At the LDA on r²SCAN+rVV10 geometries level, a slab model of the orthorhombic Pca21 ZrO₂ (100) surface (free-standing, 6 cation layers) (polar axis c, 1×2 cell, bare, doped with 1 Ge for Zr per 51 Å² cell, dopants in the second cation layer) (remark: not checked against measurements; includes the doped film's leaving its phase) shows a solution energy (taking up rutile GeO2 and giving off monoclinic ZrO2) of -0.228 eV per Ge and a change on doping in the vacuum-level step (face near the dopants minus far face) of -0.04 eV.

According to one-shot HSE06 on r²SCAN+rVV10 orbitals and geometries, an isolated slab with 6 metal-atom layers built from bulk P42/nmc Hf₀.₅Zr₀.₅O₂ in the (101) orientation (indexed on a 3.6 × 3.6 × 5.2 Å cell, Hf and Zr in alternate planes, bare, doped with 1 Ge for Hf per 45 Å² cell, dopants in the outermost cation layer) (remark: not checked against measurements) has a solution energy (taking up rutile GeO2 and giving off monoclinic HfO2) of 0.152 eV per Ge.